First-principles data

hexagonal RuNi2Cu (space group No. 187), -1.5% uniaxial strain along [1-100] by DFT (r2SCAN) → EPC constant λ 0.299, mean free path of electrons at room temperature 7.524 nm